Calculated properties

orthorhombic (Pca2_1) Hf0.5Zr0.5O2(001) ferroelectric capacitor with Mo(110) electrodes at zero bias, 8 cation planes, ordered alloy, bcc Mo in-plane strained to the film, abrupt interfaces and one domain, polarization from a cubic fluorite reference pointing toward the top interface, single H atom inserted between cation planes 7 and 8 from the bottom, one per 79 Å², neutral by LDA on r2SCAN+rVV10 geometries (remark: not checked against measurements) => formation energy of the added H, relative to H2 at 0 K, uncorrected -0.06 eV